compound & space group & case & theory & remark & result \\
\hline
6-atom Cu cluster adsorbed on Si(111) whose top Si atoms each carry one CH₃ & - & best structure from the search, no reaction with the substrate & rev-vdW-DF2 & the same calculation in r2SCAN+rVV10 missed its lab check; includes a change of depth between the clusters; rests on an intact structure that is metastable against reacting with the surface & fragmentation energy into adsorbed clusters of 3 and 3 atoms 0.82 eV \\
HfZrO4 & Pc & C on O's site next to Sr on Hf's site, polar orthorhombic phase, Hf and Zr in alternate (001) planes, charge +1, spin 1/2, on the O site with 2 Hf and 2 Zr at a mean 2.19 Å, about C1 symmetry, nucleus: O with 1 C at 1.38 Å, 2 Hf at 2.14 to 2.56 Å and 1 Zr at 2.31 Å, 1.38 Å from the atom with the most spin & r2SCAN on HSE06 geometries & this charge is never the stable one; in a test radical the isotropic part was over 25% off the all-electron value & Fermi contact hyperfine coupling a_iso of ¹⁷O -17.6 MHz; ¹⁷O anisotropic hfi parameter (A∥ − a)/2 -14.2 MHz \\